Sn on Ir's site in IrSi [Pnma] was studied in PBEsol on r²SCAN geometries (remark: not checked against measurements), where its heat of solution of tin (references: bulk Sn and bulk Ir) equals 2.32 eV. Within optB86b-vdW on r²SCAN geometries, substitutional vanadium on the Si site in dinickel silicide [Pnma] (rich limits from the elemental reference phases or the onset of spontaneous vacancy formation, neglecting secondary compound phases) (remark: not checked against measurements) is found to have a solution energy of V under Ni-rich conditions, relative to bulk V of -0.15 eV and a solution energy of V under Si-rich conditions, relative to bulk V of 1.46 eV. Within DFT-r2SCAN, B trapped at a vacancy of Ti in Ti2N [P42/mnm] (B next to 1 N, including the vacancy's formation, B taken from B2H6 with release of H2, removed Ti referred to the pure element) (remark: not checked against measurements) is found to have a solution energy without ZPE correction of 4.31 eV and a solution energy E<sub>sol</sub> including zero-point energy of 3.96 eV. Within DFT-r2SCAN, substitutional La on the Ni site in nickel monosilicide [Pnma] (remark: not checked against measurements) is found to have a heat of solution of lanthanum (references: bulk La and bulk Ni) of 4.91 eV. Within optB86b-vdW on r²SCAN geometries, Nb on Ti's site in TiAl3 [I4/mmm] (remark: not checked against measurements) is found to have a heat of solution of niobium (references: bulk Nb and bulk Ti) of -0.08 eV. Substitutional Ge on the Hf site in hafnium mononitride [Fm-3m] (rich limits from the elemental reference phases or the onset of spontaneous vacancy formation, neglecting secondary compound phases) was studied in PBEsol on r²SCAN geometries (remark: not checked against measurements), where its solution energy of Ge under Hf-rich conditions, relative to bulk Ge equals 4.85 eV and its solution energy of Ge under N-rich conditions, relative to bulk Ge equals 2.95 eV. One triplet O2 molecule in a-SiO_x with x = 1.75 (simulation cell: Si<sub>40</sub>O<sub>70</sub>) (most stable site in a single supercell, center 3.19 Å from the nearest unperturbed host atom, shortest guest–host distance d(O–O) = 3.10 Å) was studied in rev-vdW-DF2 on r²SCAN+rVV10 geometries (remark: not checked against measurements; the glass is a bond-switching model; the search can miss sites where the gas takes an electron or reacts), where its incorporation energy relative to the isolated gas species (negative if bound) equals -0.29 eV. Within HSE06 on r²SCAN geometries, an Co atom inserted into amorphous HfAl<sub>2</sub>O<sub>5</sub> (q = +3, E<sub>F</sub> = E<sub>g</sub>/2 above the VBM, average of the lowest-energy sites of all cells) (remark: not checked against measurements; a learned potential made the glass) is found to have a solution energy relative to an isolated Co atom of -2.31 eV. Substitutional K on the Pd site in palladium silicide [P-62m] (most favorable crystallographically distinct site, rich conditions limited only by the pure elements or spontaneous vacancies, no other intermetallics or compounds included) was studied in DFT-r2SCAN (remark: not checked against measurements), where its solution energy of K under Pd-rich conditions, relative to bulk K equals 2.51 eV and its solution energy of K under Si-rich conditions, relative to bulk K equals 1.47 eV. an Mo atom inserted into amorphous SrTiO<sub>3</sub> (q = +6, E<sub>F</sub> = E<sub>g</sub>/2 above the VBM, average of the lowest-energy sites of all cells) was studied in HSE06 on r²SCAN geometries (remark: not checked against measurements; a learned potential made the glass), where its solution energy relative to an isolated Mo atom equals -5.63 eV. Within RPBE on r²SCAN geometries, an extra Zn atom in amorphous Ni50Zr50 (relaxed from the largest voids, mean over sites) (remark: not checked against measurements; a learned potential made the glass) is found to have a solution energy with respect to elemental bulk Zn of 0.06 eV and an E<sub>sol</sub> at the saddle point of the easiest hop, referenced to bulk Zn of 0.76 eV. an Au atom inserted into amorphous HfSiO<sub>4</sub> (q = +2, E<sub>F</sub> = E<sub>g</sub>/2 above the VBM, average of the lowest-energy sites of all cells) was studied in PBEsol on r²SCAN geometries (remark: not checked against measurements; a learned potential made the glass), where its solution energy with respect to elemental bulk Au equals 3.79 eV and its solution energy relative to an isolated Au atom equals 0.06 eV. Within DD-PBE0 on r²SCAN geometries, an Ru atom inserted into amorphous Ge<sub>2</sub>As<sub>3</sub>Se<sub>5</sub> (for q = 0, averaged over cells with only the lowest-energy site of each counted) (remark: not checked against measurements; a learned potential made the glass; the guest binds to a flaw of the glass in some cells; the glass settled further in some cells) is found to have a solution energy relative to an isolated Ru atom of -6.09 eV. Substitutional Sb on the Al site in nickel monoaluminide [Pm-3m] (rich limits from the elemental reference phases or the onset of spontaneous vacancy formation, neglecting secondary compound phases) was studied in optB86b-vdW on r²SCAN geometries (remark: not checked against measurements), where its solution energy of Sb under Ni-rich conditions, relative to bulk Sb equals 0.73 eV and its solution energy of Sb under Al-rich conditions, relative to bulk Sb equals 1.80 eV. O trapped at a vacancy of B in NbB2 [P6/mmm] (O next to 1 B, including the vacancy's formation, O taken from H2O with release of H2, removed B referred to the pure element) was studied in RPBE on rescaled r²SCAN geometries (remark: not checked against measurements; the real crystal is probably full of vacancies, unlike this ideal one), where its solution energy without ZPE correction equals 3.68 eV and its energy of solution corrected for zero-point vibrations using r2SCAN frequencies equals 3.47 eV. Within r²SCAN+rVV10, one H2O molecule in vitreous ZrSiO<sub>4</sub> (lowest-energy site in one cell, centered 2.28 Å from the nearest atom of the pristine glass, shortest contact H–O 1.59 Å) (remark: not checked against measurements; a learned potential made the glass; bonds of the glass change; for the intact gas, which may also react with the glass) is found to have an incorporation energy relative to the isolated gas species (negative if bound) of -1.15 eV and a ZPE correction to the solution energy of 0.13 eV. Within r²SCAN+rVV10 on r²SCAN geometries, an W atom inserted into amorphous Si<sub>4</sub>O<sub>5</sub>N<sub>2</sub> (for q = 0, averaged over cells with only the lowest-energy site of each counted) (remark: not checked against measurements; a learned potential made the glass) is found to have a solution energy with respect to elemental bulk W of 4.10 eV and a solution energy relative to an isolated W atom of -4.26 eV. Substitutional La on the Nb site in niobium trialuminide [I4/mmm] (rich limits from the elemental reference phases or the onset of spontaneous vacancy formation, neglecting secondary compound phases) was studied in RPBE on r²SCAN geometries (remark: not checked against measurements), where its solution energy of La under Nb-rich conditions, relative to bulk La equals 2.70 eV and its solution energy of La under Al-rich conditions, relative to bulk La equals 1.02 eV. Within PBEsol on r²SCAN geometries, an extra Ti atom in amorphous Pd80Si20 (relaxed from the largest voids, mean over sites) (remark: not checked against measurements; a learned potential made the glass) is found to have a solution energy with respect to elemental bulk Ti of -1.25 eV. Interstitial O in Ti2AlN [P63/mmc] (most stable site, O next to 3 Al and 2 Ti, O taken from O2 gas) was studied in RPBE on rescaled r²SCAN geometries (remark: not checked against measurements), where its solution energy without ZPE correction equals -3.03 eV and its energy of solution corrected for zero-point vibrations using r2SCAN frequencies equals -2.99 eV. Substitutional Sb on the Ti site in titanium disilicide [Fddd] (rich limits from the elemental reference phases or the onset of spontaneous vacancy formation, neglecting secondary compound phases) was studied in PBEsol on r²SCAN geometries (remark: not checked against measurements), where its solution energy of Sb under Ti-rich conditions, relative to bulk Sb equals 5.22 eV and its solution energy of Sb under Si-rich conditions, relative to bulk Sb equals 3.21 eV. an Ga atom inserted into amorphous LaAlO<sub>3</sub> (q = +2, E<sub>F</sub> = E<sub>g</sub>/2 above the VBM, average of the lowest-energy sites of all cells) was studied in DFT-r2SCAN (remark: not checked against measurements; a learned potential made the glass; the glass settled further in some cells), where its solution energy with respect to elemental bulk Ga equals 1.03 eV and its solution energy relative to an isolated Ga atom equals -1.81 eV. Within r²SCAN+rVV10 on rescaled r²SCAN geometries, interstitial N in Ta2C [P-3m1] (most stable site, N next to 6 Ta and 2 C, N taken from N2 gas) (remark: not checked against measurements) is found to have a solution energy without ZPE correction of -1.33 eV and an energy of solution corrected for zero-point vibrations using r2SCAN frequencies of -1.30 eV. The B–vacancy complex in vanadium [Im-3m] (B with 14 V neighbors, incl. vacancy formation, μ_B from α-rhombohedral B) was studied in RPBE on rescaled r²SCAN geometries (remark: not checked against measurements; run without spin, though r2SCAN would give the crystal moments), where its solution energy without ZPE correction equals 0.46 eV. Within DFT-r2SCAN, substitutional K on the Ni site in trinickel silicide [Pm-3m] (rich limits from the elemental reference phases or the onset of spontaneous vacancy formation, neglecting secondary compound phases) (remark: not checked against measurements) is found to have a solution energy of K under Ni-rich conditions, relative to bulk K of 7.10 eV and a solution energy of K under Si-rich conditions, relative to bulk K of 6.52 eV. Within r²SCAN on r²SCAN+rVV10 geometries, one H2O molecule in vitreous Nb<sub>2</sub>O<sub>5</sub> (lowest-energy site in one cell, centered 1.66 Å from the nearest atom of the pristine glass, shortest contact H–O 1.54 Å) (remark: not checked against measurements; a learned potential made the glass; bonds of the glass change; for the intact gas, which may also react with the glass; counted from a lower form of the glass) is found to have an incorporation energy relative to the isolated gas species (negative if bound) of -0.86 eV. Within RPBE on rescaled r²SCAN geometries, the B interstitial in niobium monocarbide [Fm-3m] (most stable position, B coordination: 3 C + 1 Nb, B precursor: B<sub>2</sub>H<sub>6</sub>, by-product: H<sub>2</sub>) (remark: not checked against measurements; the defect's cell may have distorted, which slightly raises its energy) is found to have a solution energy without ZPE correction of 3.24 eV and an energy of solution corrected for zero-point vibrations using r2SCAN frequencies of 2.94 eV. Within r²SCAN on r²SCAN+rVV10 geometries, one N2 molecule in a-SiO_x with x = 1.5 (simulation cell: Si<sub>44</sub>O<sub>66</sub>) (lowest-energy site in one cell, centered 3.02 Å from the nearest atom of the pristine glass, shortest contact N–O 2.94 Å) (remark: not checked against measurements; the glass is a bond-switching model) is found to have an incorporation energy relative to the isolated gas species (negative if bound) of -0.01 eV. Within DFT-r2SCAN, an Sb atom inserted into amorphous Ru<sub>37</sub>Ta<sub>37</sub>N<sub>26</sub> (initially placed in the largest voids and relaxed, averaged over sites) (remark: not checked against measurements; a learned potential made the glass) is found to have a solution energy with respect to elemental bulk Sb of 0.93 eV. Within PBEsol on r²SCAN geometries, substitutional Pt on the B site in zirconium diboride [P6/mmm] (remark: not checked against measurements; may not be converged with the cell's size) is found to have a heat of solution of platinum (references: bulk Pt and bulk B) of 3.77 eV. Within PBEsol on r²SCAN geometries, substitutional Rh on the N site in vanadium mononitride [P-6m2] (rich limits from the elemental reference phases or the onset of spontaneous vacancy formation, neglecting secondary compound phases) (remark: not checked against measurements; may not be converged with the cell's size) is found to have a solution energy of Rh under V-rich conditions, relative to bulk Rh of 6.80 eV and a solution energy of Rh under N-rich conditions, relative to bulk Rh of 9.56 eV. Within PBEsol on r²SCAN geometries, substitutional Re on the Si site in tantalum disilicide [P6<sub>2</sub>22] (rich limits from the elemental reference phases or the onset of spontaneous vacancy formation, neglecting secondary compound phases) (remark: not checked against measurements) is found to have a solution energy of Re under Ta-rich conditions, relative to bulk Re of 1.59 eV and a solution energy of Re under Si-rich conditions, relative to bulk Re of 2.46 eV.